Calculated properties

When a pair made of zirconium-site lanthanum and oxygen-site chlorine in m-zirconium dioxide (charge +1, spin 1/2, on the O site with 3 Zr at a mean 2.09 Å, about C1 symmetry, nucleus: Zr with 7 O at 2.06 to 2.26 Å, 2.26 Å from the atom with the most spin) is calculated with DFT-HSE06 (remark: this charge is never the stable one; the isotropic part lacks core polarization), the ⁹¹Zr anisotropic hyperfine coupling constant b (A∥ = a + 2b) is 0.37 MHz.